| Crystal | Symmetry | Case | Theory | Result | experiment |
|---|---|---|---|---|---|
| tetragonal Gd2WO6 | No. 121 | - | PBEsol | D_calc 7.501 g/cc; mean nearest-neighbour (NN) spacing 2.015 Å; cell parameter a 4.107 Å; unit-cell parameter c 15.60 Å; mean bond length between the W site and its 4 nearest neighbours 1.788 Å | - |
| monoclinic LuHfZr2N4 | No. 10 | - | PBEsol | D_calc 10.31 g/cc; mean nearest-neighbour (NN) spacing 2.270 Å; cell parameter a 5.593 Å; unit cell dimension b 3.228 Å; unit-cell parameter c 5.597 Å; angle β between the conventional lattice vectors a and c 109.4 degrees | - |
| PbZnSe2 | P4/mmm | - | r2SCAN | D_calc 7.806 g/cc; mean nearest-neighbour (NN) spacing 2.845 Å; cell parameter a 3.807 Å; unit-cell parameter c 12.64 Å; mean bond length between the Zn site and its 10 nearest neighbours 2.978 Å | - |
| cubic Pd2CuAl | No. 225 | - | r2SCAN | D_calc 9.260 g/cc; mean nearest-neighbour (NN) spacing 2.605 Å; cell parameter a 6.015 Å; mean bond length between the Al site and its 8 nearest neighbours 2.605 Å | - |
| orthorhombic Ga2AlN2P | No. 44 | - | r2SCAN | D_calc 4.521 g/cc; mean nearest-neighbour (NN) spacing 2.025 Å; cell parameter a 3.402 Å; unit cell dimension b 3.423 Å; unit-cell parameter c 14.22 Å; mean bond length between the P site and its 4 nearest neighbours 2.266 Å | - |
| Zr3Pd3Al2Ga | Amm2 | - | PBEsol | D_calc 7.660 g/cc; mean nearest-neighbour (NN) spacing 2.663 Å; cell parameter a 3.517 Å; unit cell dimension b 12.32 Å; unit-cell parameter c 7.172 Å; mean bond length between the Pd site and its 9 nearest neighbours 2.727 Å | - |
| orthorhombic Ba2PtPdPb4 | No. 38 | - | r2SCAN | D_calc 10.08 g/cc; mean nearest-neighbour (NN) spacing 3.022 Å; cell parameter a 8.018 Å; unit cell dimension b 4.642 Å; unit-cell parameter c 12.43 Å; mean bond length between the Pb site and its 8 nearest neighbours 3.229 Å | - |
| tetragonal Ga3NBi2 | No. 123 | - | r2SCAN | D_calc 8.553 g/cc; mean nearest-neighbour (NN) spacing 2.775 Å; cell parameter a 3.076 Å; unit-cell parameter c 13.16 Å; mean bond length between the N site and its 8 nearest neighbours 2.499 Å | - |
| CuAu-type In0.5Ga0.5As | - | - | r2SCAN | D_calc 5.436 g/cc; mean nearest-neighbour (NN) spacing 2.518 Å; cell parameter a 4.154 Å; unit-cell parameter c 5.918 Å; min. NN distance for Ga 2.484 Å | - |
| orthorhombic BiP | No. 62 | at 0.5 GPa | PBEsol | D_calc 8.344 g/cc; mean nearest-neighbour (NN) spacing 2.877 Å; min. NN distance for Bi 2.877 Å | - |
| tetragonal Ir4Ru5 | No. 139 | - | r2SCAN | D_calc 16.90 g/cc; mean nearest-neighbour (NN) spacing 2.688 Å; cell parameter a 2.699 Å; unit-cell parameter c 34.39 Å; mean bond length between the Ir site and its 12 nearest neighbours 2.713 Å | - |
| orthorhombic YZn2AlGa | No. 25 | - | r2SCAN | D_calc 5.825 g/cc; mean nearest-neighbour (NN) spacing 2.597 Å | - |
| orthorhombic ordered Ga0.5Al0.5Sb | No. 25 | - | HSE06 | D_calc 4.844 g/cc; mean nearest-neighbour (NN) spacing 2.664 Å; cell parameter a 4.353 Å; unit cell dimension b 4.353 Å; unit-cell parameter c 18.47 Å | - |
| tetragonal NbMn2Fe | No. 123 | - | PBEsol | D_calc 8.657 g/cc; mean nearest-neighbour (NN) spacing 2.496 Å; cell parameter a 2.965 Å; unit-cell parameter c 5.644 Å; mean bond length between the Mn site and its 14 nearest neighbours 2.695 Å | - |
| cubic ZrPt7 | No. 225 | - | r2SCAN | D_calc 19.08 g/cc; mean nearest-neighbour (NN) spacing 2.819 Å; cell parameter a 7.974 Å; mean bond length between the Zr site and its 12 nearest neighbours 2.819 Å | - |
| orthorhombic BeCd2Te3 | No. 36 | - | r2SCAN | D_calc 5.613 g/cc; mean nearest-neighbour (NN) spacing 2.581 Å; cell parameter a 13.23 Å; unit cell dimension b 7.650 Å; unit-cell parameter c 7.211 Å; mean bond length between the Cd site and its 4 nearest neighbours 2.838 Å | - |
| monoclinic Au2CO3 | No. 11 | - | PBEsol | D_calc 9.241 g/cc; mean nearest-neighbour (NN) spacing 1.556 Å; cell parameter a 3.023 Å; unit cell dimension b 9.335 Å; unit-cell parameter c 5.973 Å; angle β between the conventional lattice vectors a and c 104.6 degrees | - |
| orthorhombic BaIr2Cd5 | No. 71 | - | r2SCAN | D_calc 9.444 g/cc; mean nearest-neighbour (NN) spacing 2.788 Å; cell parameter a 4.423 Å; unit cell dimension b 8.204 Å; unit-cell parameter c 10.50 Å; average first-shell bond length around the Cd site 2.771 Å | - |
| monoclinic Fe2Au6Li | No. 12 | - | PBEsol | D_calc 15.56 g/cc; mean nearest-neighbour (NN) spacing 2.647 Å; cell parameter a 8.393 Å; unit cell dimension b 4.095 Å; unit-cell parameter c 8.256 Å; angle β between the conventional lattice vectors a and c 102.0 degrees | - |
| monoclinic Cr3AgS8 | No. 12 | - | PBEsol | D_calc 3.656 g/cc; mean nearest-neighbour (NN) spacing 2.126 Å; cell parameter a 9.848 Å; unit cell dimension b 6.652 Å; unit-cell parameter c 7.216 Å; angle β between the conventional lattice vectors a and c 90.46 degrees | - |
| orthorhombic Ni4Cu3Ag2 | No. 44 | - | PBEsol | D_calc 9.812 g/cc; mean nearest-neighbour (NN) spacing 2.491 Å; cell parameter a 3.555 Å; unit cell dimension b 7.837 Å; unit-cell parameter c 7.790 Å; mean bond length between the Ni site and its 12 nearest neighbours 2.574 Å | - |
| hexagonal Y3Pt2Ag3 | No. 189 | - | r2SCAN | D_calc 9.312 g/cc; mean nearest-neighbour (NN) spacing 2.888 Å; cell parameter a 7.399 Å; unit-cell parameter c 3.688 Å; mean bond length between the Ag site and its 12 nearest neighbours 3.204 Å | - |
| tetragonal ScRh2PtB | No. 123 | - | PBEsol | D_calc 10.95 g/cc; mean nearest-neighbour (NN) spacing 2.223 Å; cell parameter a 4.105 Å; unit-cell parameter c 4.111 Å; mean bond length between the Pt site and its 2 nearest neighbours 2.055 Å | - |
| orthorhombic ZrNiSn | No. 63 | - | r2SCAN+D3(BJ) | D_calc 8.038 g/cc; mean nearest-neighbour (NN) spacing 2.534 Å; cell parameter a 3.550 Å; unit cell dimension b 15.46 Å; unit-cell parameter c 4.045 Å; average first-shell bond length around the Sn site 2.501 Å | ZrNiSn (MgAgAs type, F-43m): density = 7.81 g/cm³ (X-ray density, X-ray powder diffraction) |
| Na2LaInSe4 | P2/m | - | PBEsol | D_calc 4.941 g/cc; mean nearest-neighbour (NN) spacing 2.887 Å; cell parameter a 7.138 Å; unit cell dimension b 4.148 Å; unit-cell parameter c 7.398 Å; angle β between the conventional lattice vectors a and c 109.2 degrees | - |
| tetragonal Ca3Hf2S7 | No. 139 | - | r2SCAN | D_calc 4.054 g/cc; mean nearest-neighbour (NN) spacing 2.575 Å; cell parameter a 4.909 Å; unit-cell parameter c 23.86 Å; mean bond length between the S site and its 2 nearest neighbours 2.502 Å | - |
| triclinic ordered CoAl0.5In0.5O4 | No. 2 | spins alternating (010) planes | r2SCAN | D_calc 5.468 g/cc; mean nearest-neighbour (NN) spacing 1.855 Å | - |
| tetragonal Y12TlSn3 | No. 123 | - | r2SCAN | D_calc 5.961 g/cc; mean nearest-neighbour (NN) spacing 3.410 Å; cell parameter a 4.842 Å; unit-cell parameter c 19.34 Å; mean bond length between the Tl site and its 12 nearest neighbours 3.438 Å | - |
| orthorhombic BeMg2SeTe2 | No. 44 | - | HSE06 | D_calc 3.997 g/cc; mean nearest-neighbour (NN) spacing 2.468 Å; cell parameter a 4.165 Å; unit cell dimension b 12.90 Å; unit-cell parameter c 6.057 Å; mean bond length between the Mg site and its 4 nearest neighbours 2.718 Å | - |
| TaAlSi | P3112 | - | r2SCAN | D_calc 8.477 g/cc; mean nearest-neighbour (NN) spacing 2.645 Å; cell parameter a 4.875 Å; unit-cell parameter c 6.740 Å; mean bond length between the Al site and its 10 nearest neighbours 2.754 Å | - |
| Cu2ZnHfS4 | Pmn21 | - | HSE06 | D_calc 5.128 g/cc; mean nearest-neighbour (NN) spacing 2.342 Å; cell parameter a 7.736 Å; unit cell dimension b 6.618 Å; unit-cell parameter c 6.315 Å; mean bond length between the Hf site and its 4 nearest neighbours 2.399 Å | - |
| Nb3Zr3VBi2 | P-62m | - | r2SCAN | D_calc 9.004 g/cc; mean nearest-neighbour (NN) spacing 2.821 Å; cell parameter a 7.777 Å; unit-cell parameter c 3.596 Å; mean bond length between the Nb site and its 2 nearest neighbours 2.598 Å | - |